DFT results

Within PET-OMAD-S (machine-learned potential), PtPd4Ag3Au [Imm2, No. 44] is found to have an energy of mixing ΔE_mix (reference states: PtPd4Ag4 and PtPd4Au4, both in space group I4/mmm) of -4.162 meV per atom.